Computed values

We ran r2SCAN+rVV10 on the reaction O-H* + HfCp(NMe2)3 → O-Hf(C5H5)(NMe2)2* + HNMe2 (HfCp(NMe2)3 = (cyclopentadienyl)tris(dimethylamido)hafnium) at a full inhibitor layer of trimethoxy(phenyl)silane (bound by SiPh(OMe)3 + H* → SiC8H11O2* + CH4O; 2.5 per nm²), less one molecule per cell, on OH-terminated amorphous HfO2 (6.7 OH nm⁻²) (lateral cell area: 1.19 nm²) (remark: not checked against measurements; a surface atom is drawn up, over an unknown barrier; an unconfirmed saddle; one patch of a glass that a learned potential made; the reference layer relaxed to a lower form; the top may be a constrained point on the way into the layer) and found that its ETS − E(separated reactants) is 0.29 eV, its Ea from the adsorbed state is 1.39 eV and its transition-state energy difference between the inhibited and uninhibited surfaces (inhibited − uninhibited, each at its best site) is 2.03 eV.
We ran r2SCAN+rVV10 on the reaction Ru(acac)2(CO)2 → Ru(acac)2(CO)* + CO* (Ru(acac)2(CO)2 = bis(acetylacetonato)dicarbonylruthenium) at a full inhibitor layer of butanethiol (bound by BuSH → C4H9S* + ½ H2; 5.7 per nm²), less one molecule per cell, on clean ruthenium (0001) surface (lateral cell area: 1.57 nm²) (remark: not checked against measurements; a higher saddle may lie on the way; from a constrained structure, not a true saddle; the inhibitors move aside, over an unknown barrier) and found that its ETS − E(separated reactants) is 1.81 eV, its Ea from the adsorbed state is 2.58 eV and its transition-state energy difference between the inhibited and uninhibited surfaces (inhibited − uninhibited, each at its best site) is 5.63 eV.
When the reaction Hf(OiPr)4 → C12H27HfO4* + H* (by C-H scission; Hf(OiPr)4 = tetraisopropoxohafnium) at a full inhibitor layer of acetic acid (bound by AcOH → C2H3O2* + ½ H2; 6.7 per nm²) on clean copper (111) surface (lateral cell area: 1.48 nm²) is calculated with rev-vdW-DF2//r2SCAN+rVV10 (remark: not checked against measurements; the inhibitors move aside, over an unknown barrier), the ETS − E(separated reactants) is 2.32 eV, the Ea from the adsorbed state is 3.00 eV and the transition-state energy difference between the inhibited and uninhibited surfaces (inhibited − uninhibited, each at its best site) is 2.72 eV.
We ran RPBE//r2SCAN+rVV10 on the reaction NiCp2 → Ni(C5H5)* + C5H5* (NiCp2 = bis(cyclopentadienyl)nickel) on pristine (100) surface of TiN (lateral cell area: 1.16 nm²) (remark: r2SCAN+rVV10 missed its lab check on barriers; from a constrained structure, not a true saddle) and found that its ETS − E(separated reactants) is 0.34 eV.
When the reaction [C6H12BO2]* + MoCl5 → Cl* + [C6H12BO2]MoCl4* at a full inhibitor layer of pinacolborane (bound by HBpin → BC6H12O2* + ½ H2; 2.7 per nm²) on clean tungsten (110) surface (lateral cell area: 1.48 nm²) is calculated with rev-vdW-DF2//r2SCAN+rVV10 (remark: not checked against measurements; the top may be a constrained point on the way into the layer; the top may be too high), the ETS − E(separated reactants) is 0.36 eV.
We ran optB88-vdW//r2SCAN+rVV10 on the reaction [C4H9S]* + MoCl5 → Cl* + [C4H9S]MoCl4 at a full inhibitor layer of butanethiol (bound by BuSH → C4H9S* + ½ H2; 5.4 per nm²), less one molecule per cell, on clean platinum (111) surface (lateral cell area: 1.67 nm²) (remark: not checked against measurements; a lower path may exist; from a constrained structure, not a true saddle; the products lie above the transition state; the top may be a constrained point on the way into the layer) and found that its ETS − E(separated reactants) is -1.24 eV.
We ran rev-vdW-DF2//r2SCAN+rVV10 on the reaction O-[C3H9Si]* + Cu(hfac)2 → O-Cu(hfac)* + [C3H9Si]hfac (Cu(hfac)2 = bis(hexafluoroacetylacetonato)copper) at a full inhibitor layer of (dimethylamino)trimethylsilane (bound by SiMe3(NMe2) + H* → SiC3H9* + C2H7N; 2.8 per nm²), less one molecule per cell, on amorphous SiO2 with 4.1 OH per nm² (1.45 nm² cell) (remark: not checked against measurements; from a constrained structure, not a true saddle; one patch of a glass that a learned potential made; the slab has a lower form) and found that its ETS − E(separated reactants) is 1.56 eV and its Ea from the adsorbed state is 2.40 eV.
We ran HSE06-D3(BJ)//r2SCAN+rVV10 on the reaction Mo(cht)(CO)2* + H2 → MoH(cht)(CO)2* + H* (with that H on an atom that held the fragment) on amorphous MoO3 with 4.1 OH per nm² (a model of molybdenum's native oxide), carrying the product of Mo(cht)(CO)3 → Mo(cht)(CO)2* + CO (1.46 nm² cell) (remark: not checked against measurements; a higher saddle may lie on the way; a lower path may exist; a spin crossing wasn't calculated; one patch of a glass that a learned potential made; the precursor's own reaction is doubtful; the reference surface relaxed to a lower form; the surface rearranged as it relaxed) and found that its ETS − E(separated reactants) is 1.49 eV.
When the reaction Ru(EtCp)2 → C14H17Ru* + H* (by C-H scission; Ru(EtCp)2 = bis(ethylcyclopentadienyl)ruthenium) on bare NiSi(010), in the setting Pnma, whose b is the shortest axis (1.13 nm² cell) is calculated with RPBE//r2SCAN+rVV10 (remark: r2SCAN+rVV10 missed its lab check on barriers; a higher saddle may lie on the way; crowded by its periodic images; the slab has a lower form), the ETS − E(separated reactants) is 1.46 eV.
When the reaction Mo(C6H6)2 → Mo(C6H6)* + C6H6* on bare cubic TaN(100), distorted (1.54 nm² cell) is calculated with rev-vdW-DF2//r2SCAN+rVV10 (remark: r2SCAN+rVV10 missed its lab check on barriers; a structure isn't fully relaxed; from a constrained structure, not a true saddle; its electronic state is in doubt; the ideal slab's distortion is peculiar to this cell), the ETS − E(separated reactants) is -0.90 eV.
We ran r2SCAN+rVV10 on the reaction Hf(NMe2)4 → Hf(NMe2)3* + NMe2* (Hf(NMe2)4 = tetrakis(dimethylamido)hafnium) at a full inhibitor layer of butanethiol (bound by BuSH → C4H9S* + ½ H2; 6.5 per nm²), less one molecule per cell, on pristine (110) surface of NiAl (lateral cell area: 0.92 nm²) (remark: not checked against measurements; a lower path may exist; a surface atom is drawn up, over an unknown barrier; an inhibitor lifts off the surface, over an unknown barrier; an unconfirmed saddle; includes a rearrangement of the surface; the inhibitors move aside, over an unknown barrier; the reference layer relaxed to a lower form) and found that its ETS − E(separated reactants) is 1.82 eV, its Ea from the adsorbed state is 2.67 eV and its transition-state energy difference between the inhibited and uninhibited surfaces (inhibited − uninhibited, each at its best site) is 3.57 eV.
When the reaction CoCp(CO)2 → Co(C5H5)(CO)* + CO* (CoCp(CO)2 = dicarbonyl(cyclopentadienyl)cobalt) at a full inhibitor layer of acetylacetone (enol) (bound by Hacac → C5H7O2* + ½ H2; 2.7 per nm²), less one molecule per cell, on clean cobalt (0001) surface (lateral cell area: 1.47 nm²) is calculated with rev-vdW-DF2//r2SCAN+rVV10 (remark: not checked against measurements; from a constrained structure, not a true saddle), the ETS − E(separated reactants) is -1.75 eV, the Ea from the adsorbed state is 0.36 eV and the transition-state energy difference between the inhibited and uninhibited surfaces (inhibited − uninhibited, each at its best site) is 0.65 eV.
We ran optB88-vdW//r2SCAN+rVV10 on the reaction Ru(EtCp)2 → C14H17Ru* + H* (by C-H scission; Ru(EtCp)2 = bis(ethylcyclopentadienyl)ruthenium) at a full inhibitor layer of butanethiol (bound by BuSH → C4H9S* + H*; 2.5 per nm²), less one molecule per cell, on bare TiC(100) (1.21 nm² cell) (remark: not checked against measurements; an unconfirmed saddle) and found that its ETS − E(separated reactants) is 0.78 eV, its Ea from the adsorbed state is 2.18 eV and its transition-state energy difference between the inhibited and uninhibited surfaces (inhibited − uninhibited, each at its best site) is 0.13 eV.
We ran rev-vdW-DF2//r2SCAN+rVV10 on the reaction MoO2Br2 → MoO2Br* + Br* at a full inhibitor layer of butanethiol (bound by BuSH → C4H9S* + ½ H2; 5.9 per nm²) on clean molybdenum (110) surface (lateral cell area: 1.54 nm²) (remark: not checked against measurements; the inhibitors move aside, over an unknown barrier; the top may be a constrained point on the way into the layer) and found that its ETS − E(separated reactants) is 1.44 eV.